[r2SCAN+rVV10] β-PbF2 (111) surface, ligand transfer F* + SiCl2(CH3)2 → Cl* + SiFCl(CH3)2, which hands Cl to a top Pb atom (originally bonded to 7 F), 1.35 nm² cell (remark: not checked against measurements; may include a rearrangement of the surface): reaction energy from the most strongly bound state found to the separated products = 0.63 eV
[r2SCAN+rVV10] hydroxylated (101) face of α-cristobalite SiO2 with 4.9 OH nm⁻² present as single silanols, band of the symmetric C-H stretch of CH3 bonded to N (2 modes per cell) at the reacting site after the step O-SiMe3* + Sn(NMe2)4 → O-Sn(NMe2)3* + SiMe3(NMe2) (earlier: SiMe3(NMe2) binds at O-H and loses NMe2 as HNMe2), 1.6 nm² cell (remark: the product may have lower forms): mean length of the bonds involved in the stretch = 1.098 Å, Cartesian IFC between the bonded atoms in the bond direction = 28.2 eV/Å²
[ωB97M-V//ωB97X-D3(BJ)] gaseous CoCl2(AsH3), name: (arsine)dichlorocobalt (remark: not checked against measurements): EA (adiabatic, anion made up of loosely associated fragments) = 2.18 eV
[r2SCAN+rVV10] hydroxylated wurtzite ZnO(0001) (5.6 bridging OH/nm²), surface O atom (bonded to H and 2 Zn; 0.2 Å above the adsorbate-free surface's top heavy atom; one of 2 alike) beside intact adsorbed pyridine, coverage 0.92 per nm² (remark: the slab has an unscreened polarization field; a bond of the surface opens): bond length d(O-H) = 0.96 Å, shortest O-Zn bond distance = 2.02 Å, length of the longest oxygen–zinc bond = 2.06 Å
[ωB97M-V//PBE0-D3(BJ)] gas-phase reaction [ZnMe(OEt)]2 → 2 ZnMe(OEt) (remark: not checked against measurements): reaction Gibbs energy, ΔrG, at T = 700 K and p = 1 bar = 27 kJ mol⁻¹
[HSE06 on r2SCAN+rVV10 geometries] vacancy-compensated Ga-doped Hf0.5Zr0.5O2 (monoclinic, P21/c) with 12.5% Ga on cation sites and 3.12% vacancies on O sites, clamped to the polar phase's (001) plane at 0% biaxial strain, in its own lowest orientation, one quasi-random Hf14Zr14Ga4O62 cell (remark: not checked against measurements): top of the occupied states relative to that of the polar orthorhombic Pca2_1 film, anion-aligned = -0.03 eV, conduction-band offset relative to the polar Pca21 film (anion-aligned) = -0.14 eV
[r2SCAN+rVV10] layered hexagonal (held flat) AlN with Li on 4.17% of the cation sites and Si on 8.33% of the cation sites, stress-free, one quasi-random Al42Si4Li2N48 cell (remark: not checked against measurements): energy difference from the wurtzite phase, E − E_wurtzite = 226.5 meV per formula unit
[HSE06] rutile germanium dioxide (space group P42/mnm), N_O–Si_Ge center, charge 0, spin 1/2, about C2v symmetry, nucleus: Ge with 6 O at 1.88 to 1.93 Å, 4.41 Å from the atom with the most spin (remark: the isotropic part lacks core polarization): isotropic ⁷³Ge hyperfine constant = 1.16 MHz, b(⁷³Ge) (hyperfine tensor with A∥ = a + 2b) = 0.03 MHz
[DD-r2SCAN] diamond cubic silicon, C_Si–Sb_Si center, net spin 1 μB at charge 0 and 0 μB at charge -1 (remark: such values missed their lab check): vertical absorption energy for exciting an electron from the defect at charge -1 to the conduction band = 0.24 eV, vertical luminescence energy for valence-band hole capture, initial defect charge -1 = 0.90 eV
[RPBE//r2SCAN+rVV10] F-covered Nb(110) at a coverage of 9.8 F atoms/nm², starting from the clean surface, reaction HF(g) → F(surface) + 1/2 H2(g), 0.92 nm² cell (remark: r2SCAN+rVV10 missed its lab check): ΔEr averaged over coverage from 0 to this value = -1.67 eV
[r2SCAN] V at the Σ19 (116)[1-10] symmetric tilt grain boundary in bcc Mo, most stable site, one solute atom per 0.61 nm²: shortest V-Mo distance from the solute = 2.46 Å, net Bader charge of the V solute = 0.49 e, local magnetic moment of the V solute from Hirshfeld analysis = 0.00 Bohr magnetons, volume of the Voronoi polyhedron around the V solute = 13.9 Å³
[r2SCAN] diffusion of O along the Σ9 (221)[1-10] symmetric tilt grain boundary of fcc Ag (remark: this method missed its lab check): energy of substitutional O above the most favourable O configuration there = 0.39 eV, energy of O in the interstitial position above its ground-state configuration there = 0.00 eV
[harmonic transition-state theory on optB88-vdW//rev-vdW-DF2] reaction Al(C2H5)2(Cp)* → Al(C2H5)(Cp)* + C2H5* on Al/Cu-terminated θ-CuAl2(101) (remark: the same calculation in rev-vdW-DF2 missed its lab check on barriers): 200 °C forward rate constant, log10(k/s⁻¹) = 6.8, 300 °C forward rate constant, log10(k/s⁻¹) = 7.7, 400 °C forward rate constant, log10(k/s⁻¹) = 8.3, 300 °C reverse rate constant per site at unit coverages, log10(k/s⁻¹) = 6.8, log10 of the reactive sticking probability at 300 °C = 0.0
[ωB97X-D3(BJ)] gaseous Ti(CH3)4: electric dipole moment = 0.00 D
[rev-vdW-DF2//r2SCAN+rVV10] rutile SnO2(110), hydroxylated with 4.7 terminal OH/nm² and 4.7 bridging OH/nm², reaction O-SnMe(NMe2)2* + H2O → O-SnMe(NMe2)(OH)* + HNMe2 (co-reactant's ligand exchange; following O-H* + SnMe(NMe2)3 → O-SnMe(NMe2)2* + HNMe2; the grafted Sn is bonded to one O and one OH of the surface), 1.29 nm² cell (remark: not checked against measurements; sensitive to the slab's thickness): adsorption energy before reaction (negative if bound) = -0.69 eV, reaction energy after desorption of the gaseous product, relative to the separated reactants = -0.40 eV
[harmonic transition-state theory on RPBE//rev-vdW-DF2] the reaction SiBrN(CH3)2* → SiN(CH3)2* + Br* on Mo/Si-terminated tetragonal MoSi2(110) (remark: the saddle has no imaginary mode on a rigid slab): 200 °C forward rate constant, log10(k/s⁻¹) = 11.1, 300 °C forward rate constant, log10(k/s⁻¹) = 11.6, 400 °C forward rate constant, log10(k/s⁻¹) = 12.0, 300 °C reverse rate constant per site at unit coverages, log10(k/s⁻¹) = 11.2
[HSE06 on r2SCAN geometries] a-Ga-Zn-O (cation ratio Ga:Zn = 1:1), Ga atom (bonded to 4 O; 3.35 Å from the defect) at an O vacancy (charge +2; the missing O was bonded to 1 Ga and 3 Zn; nearest metals Ga at 2.2 Å, Zn at 2.7 Å, Zn at 2.8 Å, Zn at 2.8 Å and Zn at 3.1 Å) (remark: such values missed their lab check; a learned potential made the glass; includes a lasting rearrangement of the glass): ⁷¹Ga NMR quadrupolar coupling parameter C_Q = 10.3 MHz
[r2SCAN+rVV10] clean diamond(001)-2×1, neutral P atom on C's site, 1.01 nm² cell (remark: a carrier lies partly on the slab's underside; the reference's carrier lies at the surface, so it depends on that one's depth): Bader charge of the P atom (in the third atomic layer (between the dimer rows)) = 3.05 e, Bader charge of the P atom (in the fourth atomic layer (between the dimer rows)) = 3.05 e, Bader partial charge on phosphorus in the 6th atomic layer = 3.22 e
[r2SCAN] HfZrO4 (HZO) (space group P21), Au_i defect, an ordered alloy: shortest Au–O separation, defect charge +4 = 1.96 Å, shortest Au–O separation, defect charge +3 = 1.96 Å, shortest Au–O separation, defect charge +1 = 2.10 Å, shortest Au–O separation, defect charge -1 = 2.43 Å
[PBE0-D3(BJ)/SMD//B3LYP-D4] NH3-mediated Mo–O bond scission in the MoO3 model cluster MoO2(OH)-OMoO2OH in water, 3 further explicit waters, etchant at 1 mol/L, a path on which the metal first binds the new group (remark: this method missed its lab check; B3LYP-D4 and ωB97M-V disagree, so the saddle may be misplaced; the metal has fewer neighbors than in many solids, so may react far more easily than its film; the metal may hold too few waters; ωB97M-V's barriers on metals are below measured ones; forms with a further bridge, which can be much lower, were left out): activation free energy at 25 °C (largest rise from the reactants or any earlier minimum) = 90.9 kJ mol⁻¹, log10 of the per-bond transition state theory rate in s⁻¹ at 25 °C in 1 M etchant = -3.1
[rev-vdW-DF2] Ru(10-11) with one Ru atom 2.3 Å below the surface replaced by Rh: height h of Rh above the top atoms of the bare surface = -2.29 Å, off-site displacement of Rh = 0.02 Å, r(Rh–nearest Ru) = 2.56 Å, Bader net atomic charge Q(Rh) = -0.15 e, largest host-lattice atomic displacement u_max = 0.02 Å
[HSE06 on r2SCAN geometries] amorphous InGaZnO_x (In/Ga/Zn molar ratio 2/3/1), Ga atom (bonded to 4 O; to 5 O without the defect; 2.80 Å from the defect) at an O vacancy (charge 0; the missing O was bonded to 1 In and 2 Ga; nearest metals Ga at 1.6 Å, In at 1.7 Å, Ga at 2.8 Å, Ga at 3.2 Å and Ga at 3.6 Å) (remark: such values missed their lab check; a learned potential made the glass; includes a lasting rearrangement of the glass): ⁷¹Ga NMR quadrupolar coupling parameter C_Q = -17.0 MHz
[r2SCAN] As on Si's site near the interface of SiO2 on the polar faces of 4H-SiC, 2.5 Å into the amorphous SiO2 from interface 2, the C face, (000-1), of 4H-SiC against SiO2, at a site bonded to 1 C + 3 O, Fermi level at the VBM of 4H-SiC, against grey As and Si (remark: one site in one model; its depth differs with its charge; not checked against measurements): ΔHf (q = +1) = 4.37 eV
[HISS] an O vacancy with added N near the interface of amorphous HfO2 on amorphous SiO2, 1.2 Å into the amorphous HfO2 from interface 1 (remark: one site in one model; a metastable level in HSE06; includes a wider rearrangement of the stack; an unsure charge correction; the same calculation in HSE06 missed its lab check): trap energy ET − EV for the +3/+2 transition, with respect to the a-HfO2 valence band = 1.75 eV